- hexagonal Zr [P6$_{3}$/mmc, no. 194], bismuth diffusing by the vacancy mechanism, on the Zr sublattice, in a pair with one Zr vacancy: r2SCAN meta-GGA magnetic moment of the bismuth atom in the minimum-energy configuration 0 μB, defect relaxation volume in the ground state -10.4 Å³, shortest Bi-Zr distance in the lowest-energy state 3.14 Å